Task: estimate the hybrid DFT (HSE06) result for Cs2NbOCl5 (space group I4mm, tetragonal).
Answer: computed max. energy gap near E_F 3.392 eV and computed occupied-unoccupied gap 3.392 eV

Q: What does CAM-B3LYP give for MnVP2O8F2 (space group P-1, triclinic)?
A: The computed max. energy gap near E_F is 5.556 eV, the computed occupied-unoccupied gap is 5.556 eV and the maximum site-projected spin moment is 3.470 μB.

Task: estimate the hybrid DFT (HSE06) result for As-site Sb in BiAsSe3 (space group R3m, rhombohedral) (1 in 7) (remark: doubtful: the cells may differ in a second way, such as a distortion that only some of them made, so their differences needn't come from the stated change).
Answer: computed max. energy gap near E_F 1.114 eV and computed occupied-unoccupied gap 1.114 eV

Q: What does hybrid DFT (HSE06) give for a neutral P-on-S antisite (site 1 of 3) in γ-Li3PS4 (32-atom cell) (remark: doubtful)?
A: The computed max. energy gap near E_F is 1.633 eV.

Q: What does EV93 give for a neutral S-on-Sn antisite in TiSnS4 (space group P222_1, orthorhombic) (24-atom cell)?
A: The computed max. energy gap near E_F is 0.921 eV and the computed occupied-unoccupied gap is 0.921 eV.

Q: What does hybrid DFT (HSE06) give for Ga-site Pb in a sheet of InGaSSe (1 in 9)?
A: The computed max. energy gap near E_F is 0.654 eV, the computed occupied-unoccupied gap is 0.604 eV, the net spin magnetization integrated over the cell is 1 μB and the maximum site-projected spin moment is 0.130 μB.

Experiment gives NiAl2O4 (spinel, Fd-3m) an optical gap of 3.34 eV (ceramic, 298 K, direct-transition plot, UV-Vis absorption).
Task: estimate the hybrid DFT (HSE06) result for inverse spinel NiAl2O4 (space group Imma, orthorhombic).
Answer: computed max. energy gap near E_F 4.933 eV, computed occupied-unoccupied gap 4.933 eV and maximum site-projected spin moment 1.687 μB

In the lab, undoped BaO (Fm-3m) shows a band gap of 4.2 eV (single crystal).
Task: estimate the DFT (PBEsol) result for Ba-site Zr in B1 BaO (1 in 16).
Answer: computed max. energy gap near E_F 1.766 eV and computed occupied-unoccupied gap 0.000 eV

Q: What does r2SCAN0 give for Sb-site As (site 3 of 3) in Ga3PSb2 (space group Pmm2, orthorhombic) (1 in 8)?
A: The computed max. energy gap near E_F is 1.534 eV and the computed occupied-unoccupied gap is 1.534 eV.

Task: estimate the HSE12 result for Si-site Nb in orthorhombic ZnSiN2 (1 in 8).
Answer: computed max. energy gap near E_F 2.793 eV, computed occupied-unoccupied gap 2.054 eV, net spin magnetization integrated over the cell 1 μB and maximum site-projected spin moment 0.511 μB

Q: What does hybrid DFT (HSE06) give for CoTeBr (space group Cm, monoclinic)?
A: The computed max. energy gap near E_F is 1.531 eV and the computed occupied-unoccupied gap is 1.531 eV.

Task: estimate the HISS result for Cd8Se7Te (space group Pm).
Answer: computed max. energy gap near E_F 1.821 eV and computed occupied-unoccupied gap 1.821 eV

Measurements on undoped GeO2 (rutile, P42/mnm) find a band gap of 4.68 eV.
Q: What does hybrid DFT (HSE06) give for Ge-site Pt in rutile GeO2 (1 in 8)?
A: The computed max. energy gap near E_F is 3.541 eV and the computed occupied-unoccupied gap is 3.541 eV.

Q: What does r2SCAN-L give for Ge-site Pb (site 3 of 4) in ordered Ge0.625Si0.375 (space group Amm2, orthorhombic) (1 in 20)?
A: The computed max. energy gap near E_F is 0.251 eV and the computed occupied-unoccupied gap is 0.251 eV.

Q: What does optB86b-vdW give for a neutral Te-site vacancy (site 6 of 9) in Sc2Bi3SbTe9 (space group P1, triclinic) (30-atom cell)?
A: The computed max. energy gap near E_F is 0.487 eV and the computed occupied-unoccupied gap is 0.487 eV.

Task: estimate the WC result for Rh-site Ni in CaAgRhH6 (space group F-43m, cubic) (1 in 4).
Answer: computed max. energy gap near E_F 1.782 eV and computed occupied-unoccupied gap 0.000 eV